Calculated properties

Compound & Symmetry & Case & Functional & Remark & Result & measured \\
\hline
M'-YbTaO$_{4}$(010) slab & - & 10.7-Å-thick slab & PBEsol & 4f levels left out & ionization potential (IP) 7.79 eV & - \\
chalcopyrite AgGaS$_{2}$ & I$\bar{4}$2d & Ge at the S position (Ge$_{\mathrm{S}}$), 1 in every 16 substituted & HSE06 & doubtful & calculated maximum gap around the Fermi energy 0.797 eV & undoped AgGaS2 (I-42d): band gap 2.75 eV (298 K) \\
ordered Mn$_{3}$Si$_{0.5}$Ge$_{1.5}$ & R3m & - & PBEsol & - & formation energy from the elements -0.18 eV/atom & - \\
BaZn$_{2}$Bi$_{2}$(100) slab & I4/mmm & 5.0-Å-thick slab & HSE06 & - & electronic density of states near the Fermi level (within about 0.2 eV) 0.542 states/eV per atom & - \\
WMoRu4Ir2 & Amm2 & neutral Ir vacancy, 32-atom cell & vdW-DF-cx & - & electronic density of states near the Fermi level (within about 0.4 eV) 0.797 states/eV per atom & - \\
Ti$_{2}$Ag & I4/mmm & Cu at the Ag position (Cu$_{\mathrm{Ag}}$), 1 in every 9 substituted & HSEsol & - & electronic density of states near the Fermi level (within about 0.4 eV) 0.406 states/eV per atom & - \\
Ni$_{5}$Si & - & slab cut parallel to the (010) plane, approximately 11 Å thick, with Co on the outermost Ni sites & PBEsol & - & electronic density of states near the Fermi level (within about 0.2 eV) 1.308 states/eV per atom; spin polarization around the Fermi energy -54.69 %; largest on-site spin moment 1.538 Bohr magnetons & - \\
Pd$_{2}$CuAl(100) slab & I4/mmm & 8.0-Å-thick slab & HSE06 & - & calculated E$_{gap}$ 0.00 eV & - \\